We ran r2SCAN+rVV10 on the (010) surface of Ag3SeF2 in Immm and found that its surface energy σ is 0.5 J m⁻².